Calculated properties

1. gas-phase dissociation InCl2(Me-amd) → InCl(Me-amd) + Cl, Me-amd: N,N'-dimethylacetamidinato: B2GP-PLYP-D3(BJ)//ωB97X-D3(BJ) (remark: not checked against measurements) bond dissociation energy at 0 K 4.02 eV
2. gas-phase dissociative ionization e⁻ + In(tBu)2 → In(tBu) + tBu⁺ + 2 e⁻: r2SCAN-D4//ωB97X-D3(BJ) (remark: not checked against measurements) 0 K thermochemical threshold energy 7.44 eV
3. mono-Cl-terminated Si(100)-(2×1) (one Cl bonded to each dimer atom), etch step (*Ge)(*Si)SiCl2 + Cl2(g) → (*Si)SiCl3 + *GeCl (Cl2 breaking the Si-Ge back bond; once the site has reacted with 1 Cl2; Ge in place of one of the site's Si neighbours), surface area of 1.18 nm² per cell: r2SCAN+rVV10 (remark: includes the strain of a crowded layer) silicon-chlorine distance in the transition-state geometry, for the bond that forms 4.51 Å, germanium-chlorine distance in the transition-state geometry, for the bond that forms 3.05 Å, Cl-Cl distance at the transition state, a bond that the reaction breaks 2.05 Å, Si-Ge separation at the saddle point (bond broken in the reaction) 2.60 Å, lower bound for the TS imaginary mode (magnitude) 51 cm⁻¹
4. gas-phase reaction SeH(NEtMe) → Se + HNEtMe: CCSD(T)//PBE0-D3(BJ) (remark: not checked against measurements; the products need a change of spin) single-step barrier height in enthalpy at 298 K 134.3 kJ/mol
5. Hf(OMe)4 adsorbed on bare Ru(0001), coverage 0.99 per nm², intact: r2SCAN+rVV10 length of the shortest adsorbate-to-surface Hf-Ru bond 2.60 Å, length of the shortest adsorbate-to-surface O-Ru bond 2.14 Å, largest Hf-O bond length change, adsorbed minus free molecule 0.195 Å, largest C-O bond length change, adsorbed minus free molecule 0.025 Å
6. AlN, substitutional C impurity at the Al site, charge +1, C3v symmetry, local vibrational mode: the only one, mostly of atoms other than the defect's C, in a phonon gap: RPBE at r2SCAN's lattice (remark: its lab check passed, but had no case like this) harmonic frequency ω 610 cm⁻¹
7. InGaZnO4 in the amorphous phase, O atom (bonded to 2 In and 1 Ga; 3.14 Å from the defect) at interstitial H (charge -1; as H on metal; nearest metals In at 1.9 Å, In at 2.2 Å, Ga at 2.6 Å, Ga at 2.6 Å and Zn at 2.8 Å): r²SCAN (remark: not checked against measurements; a learned potential made the glass; usually not the lowest form at this charge; without the cell's charged background, about 0.2 eV higher per unit of positive charge; with the core hole its sign may differ) O 1s binding energy shift without final-state effects, relative to the O average in the defect-free film 0.18 eV, change in the atom's initial-state O 1s binding energy on introducing the defect -0.07 eV
8. polar orthorhombic (Pca21) Hf0.5Zr0.5O2 with Mg on 3.12% of the cation sites and compensating vacancies on 1.56% of the O sites, clamped to the polar phase's (001) plane at -3% biaxial strain, in its own lowest orientation, one quasi-random Zr16Hf15MgO63 cell: HSE06 on r2SCAN+rVV10 geometries (remark: not checked against measurements) relative energy with respect to the ferroelectric Pca2_1 film -63.6 meV per formula unit
9. gas-phase abstraction Ru(C2H5)Cp(CO)2 + OH → Ru(CH3CH)Cp(CO)2 + H2O: ωB97X-D3(BJ) Hirshfeld atomic charge of ruthenium in product 1 0.33 e, newly formed O–H bond distance in product 2 0.96 Å, MBO(O–H) for the new bond in the second product 1.00, O Hirshfeld charge (product 2) -0.33 e
10. amorphous In-Ga-Zn-O (In:Ga:Zn = 1:3:2), In atom (bonded to 4 O; to 5 O without the defect; 3.60 Å from the defect) at an O vacancy holding two H (charge +2; as one H on metal and a hydroxyl; the missing O was bonded to 2 Ga and 1 Zn; nearest metals Ga at 1.7 Å, Zn at 1.9 Å, Ga at 2.5 Å, Ga at 3.1 Å and In at 3.5 Å): r²SCAN (remark: not checked against measurements; a learned potential made the glass; without the cell's charged background, about 0.2 eV higher per unit of positive charge; with the core hole its sign may differ) In 1s binding energy shift without final-state effects, relative to the In average in the defect-free film 0.01 eV, change in the atom's initial-state In 1s binding energy on introducing the defect 0.58 eV
11. V-doped 2H-MoS2 (P63/mmc, 12.5% of Mo sites substituted, 2.3×10²¹ cm⁻³), layered crystal in bulk form, neutral dopant superlattice, r2SCAN+rVV10 cell parameters of the undoped host, SOC excluded: TASK on r2SCAN+rVV10 geometries (remark: not checked against measurements) average energy of the resonant V d level in the conduction band (VBM = 0) 1.74 eV, E_bottom(V d level in CB) − EV 1.04 eV, V d-level top in the CB (relative to VBM) 2.39 eV, proportion of states occupied in the conduction-band V d level 0.0 %, weight on the V site of the V d level in the CB 40 %
12. rutile TiO2 with 2 Y for Ti and 1 O vacancy in 24 formula units, lowest arrangement found, stress-free, space group P1: r2SCAN+rVV10 (remark: not checked against measurements; the rutile cell can't hold a distortion that may lower it) mean titanium–ligand distance 1.936 Å, shortest Ti bond length 1.758 Å, effective coordination number of Ti 5.5, maximum displacement d_max of Ti from its ideal site 0.41 Å, mean yttrium–ligand distance 2.220 Å, shortest Y bond length 2.178 Å
13. HfSi(210) surface (Pnma, #62), outer planes as cut: Hf2/Si2/Si2/Hf2 at depths of 0.0/0.2/1.9/2.0 Å, axes: 6.9 × 3.8 × 5.2 Å: RPBE//rev-vdW-DF2 (remark: not checked against measurements) workfunction 3.56 eV
14. CH4 on α-cristobalite SiO2(101) with 2.4 trimethylsiloxy and 2.4 OH groups per nm², molecularly adsorbed at 0.61 per nm²: HSE06-D3//r2SCAN+rVV10 (remark: not checked against measurements; one of several forms of this termination) adsorption energy (negative if bound) -0.23 eV
15. amorphous Si2N2O with surface coverages of 1.7 nm⁻² for NH2, 3.4 nm⁻² for OH and 3.4 nm⁻² for NH, reaction Hf(NMe2)4 → HfC8H24N4(H)* (in which the surface's O-H bond parts, with what it took from the surface in brackets; Hf(NMe2)4 = tetrakis(dimethylamido)hafnium), supercell area 1.18 nm², p_gas = 10 Pa: transition-state theory on HSE06-D3(BJ)//r2SCAN+rVV10 (remark: r2SCAN+rVV10 missed its lab check on sticking probabilities; crowded by its periodic images; from a constrained structure, not a true saddle; its edge-sharing tetrahedra may be unusually reactive; one patch of a glass that a learned potential made; the adsorbed molecule has a nearly broken bond; the product can fall back, so it assumes a further step that takes 1 s; the slab has a lower form; with estimated vibrations) lg(r_net / s⁻¹) per site, competing pathways excluded, T = 150 °C -3.4, lg(r_net / s⁻¹) per site, competing pathways excluded, T = 250 °C -6.8, lg(r_net / s⁻¹) per site, competing pathways excluded, T = 350 °C -9.2, lg(r_net / s⁻¹) per site, competing pathways excluded, T = 450 °C -10.9
16. pristine m-HfO2(-111), ordered monolayer of the thiol C11H24OS (R-SH → RS* + H*, R = 11-hydroxyundecyl, H* on a surface anion), 2.29 molecules/nm², 1 per cell: BEEF-vdW on rev-vdW-DF2 geometries (remark: this kind of calculation missed its lab check; such changes were mostly too negative) Φ_coated − Φ_uncoated (step in E_vac at zero band bending) -1.31 eV